Calculated properties

Calculations on ZrSnS2Te2 (P3m1) (-0.75% uniaxial strain along [11-20]) with LDA yield an electronic DOS in a window of about ±0.2 eV centered on the Fermi energy of 0.243 states/eV per atom, a strain energy of 0.349 meV per atom and a uniaxial stress (tension positive) of -0.546 GPa.